Computed values

With GGA-PBE, we obtain for I2OSr2 (space group Ibam) (+1% biaxial strain in the (100) plane, other dimensions held) a strain energy per atom of 1.243 meV per atom and a half-trace of the in-plane stress tensor (compression negative) of 0.636 GPa.
Calculations on ordered Ga0.75Al0.25N (space group P3m1) (+1% biaxial strain in the (10-10) plane) with BLYP+D3 (remark: doubtful: it includes the strain energy of another functional's geometry) yield a strain energy per atom of -4.495 meV per atom.
With PET-MAD-S 1.6+D3(BJ) (machine-learned potential), we obtain for ordered W0.25Mo0.75Se2 (space group Pmm2) (+2.4% shear strain between [100] and [010]) a strain energy per atom of 0.405 meV per atom and a tangential stress of 0.311 GPa.
Calculations on B2 AuMg (space group Pm-3m) (+3.6% uniaxial strain along [001]) with PET-OMat-S (machine-learned potential) yield a strain energy per atom of 3.343 meV per atom and a longitudinal stress in uniaxial tension (+) or compression (−) of 1.622 GPa.
With GGA-PBE, we obtain for ordered InP0.75Sb0.25 (space group Amm2) (+2.4% uniaxial strain along [010]) a strain energy per atom of 3.606 meV per atom and a longitudinal stress in uniaxial tension (+) or compression (−) of 1.663 GPa.
With MACE-MPA-0+D3(BJ) (machine-learned potential), we obtain for Hg2Se4Sn (space group I-4) (-3% biaxial strain in the (001) plane, other dimensions held) a strain energy per atom of 13.71 meV per atom and a half-trace of the in-plane stress tensor (compression negative) of -2.823 GPa.
With PET-MAD-S 1.6 (machine-learned potential), we obtain for ordered AlTa0.5Nb0.5O4 (space group Cm) (+3% uniaxial strain along [100], other dimensions held) a strain energy per atom of 7.926 meV per atom and a longitudinal stress in uniaxial tension (+) or compression (−) of 6.747 GPa.
Calculations on CoHfNiSi2 (space group I-4m2) (+3% uniaxial strain along [001], other dimensions held) with MACE-MPA-0 (machine-learned potential) yield a strain energy per atom of 9.835 meV per atom and a longitudinal stress in uniaxial tension (+) or compression (−) of 7.569 GPa.